Calculated properties

Within r2SCAN+rVV10, a surface O atom (bonded to 3 Zr, and to Si of the adsorbate; 0.8 Å below the adsorbate-free surface's top heavy atom) beside intact adsorbed Si(nPr)(OMe)3 on hydroxylated m-ZrO2(-111) slab with 4.5 bridge-bonded OH per nm² of surface (at a coverage of 0.75/nm²) (remark: a bond of the surface opens) is found to have a shortest O-Zr bond distance of 2.27 Å, a maximum O–Zr bond length of 2.43 Å and a substrate–adsorbate bond distance d(O–Si) of 1.73 Å.